Computed values

Q: What does DFT-LDA give for LaGe3 [Pm-3m] (remark: without LO-TO splitting)?
A: The ω_max(Γ) is 190 1/cm.